Simulation summary

Calculations on tetragonal Mg₁₀Sb₂Te₇ (I-4m2, #119) with DFT-HSE06 yield a calculated least direct gap of 2.16 eV and a calculated band gap with spin-orbit coupling of 1.96 eV.
With DFT-r2SCAN, we obtain for tetragonal Co₂Pd₃ (I4/mmm, #139) a net magnetic moment of 1.03 μB/atom.
Calculations on trigonal VBO₄ (P3₁21, #152) with DFT-r2SCAN yield a formation energy of -2.50 eV/atom.
Calculations on tetragonal WPd₂ (I4/mmm, #139) with a calculation of the electrons' pair interaction (RPA screening on LDA's bands) yield a screened Coulomb repulsion μ of 0.31.
With DFT-r2SCAN, we obtain for tetragonal niobium nitride (I4₁md, #109) a formation energy of -1.30 eV/atom. As measured, NbN (hexagonal) has a formation enthalpy of -56.8 kcal/mol.
Calculations on the (010) face of orthorhombic BaIrZn₂ (Cmcm, #63) with DFT-r2SCAN yield a work function of 1.87 eV.
Calculations on monoclinic CaYFeNbO₆ (P2₁, #4) with DFT-r2SCAN yield a net magnetic moment of 0.00 μB/atom.
With DFT-r2SCAN, we obtain for Na5WSbS8 (P-4) a volume of 24.6 Å³/atom.
With DFT-r2SCAN, we obtain for orthorhombic Y₅ZrAl₃Si₆ (Imm2, #44) a density of 4.40 g/cm³, an energy above competing phases of 5 meV/atom, a cohesive energy of 5.11 eV/atom and a states at Fermi level of 0.31 per eV per atom.
With HSEsol, we obtain for Sc23RhTe12S24 (Pmm2) a formation energy of -1.85 eV/atom.
With r2SCAN-L, we obtain for tetragonal TiRh₃Al₂ (P4/nmm, #129) a net magnetic moment of 0.00 μB/atom.
With DFT-HSE06, we obtain for orthorhombic CZTS (Pmn2₁, #31) a net magnetic moment of 0.00 μB/atom.